Computed values

amorphous phase of InGaZnO4 (270 K/ps quench), Ga atom (bonded to 4 O; 3.91 Å from the defect) at an O vacancy holding one H (charge -1; as H on metal; the missing O was bonded to 2 In and 2 Zn; nearest metals Zn at 1.8 Å, In at 2.1 Å, Zn at 2.1 Å, In at 2.4 Å and Ga at 3.3 Å) | r2SCAN meta-GGA (remark: not checked against measurements; a learned potential made the glass; it may ionize in a larger cell; metals trap two of the electrons, and in HSE06 such forms are almost never as stable as charge +1; without the cell's charged background, about 0.2 eV higher per unit of positive charge; with the core hole its sign may differ) | Ga 1s BE shift (initial state only) vs. mean Ga BE of the defect-free film: -0.06 eV | initial-state contribution to the Ga 1s binding energy shift, referenced to the same atom with no defect present: 0.04 eV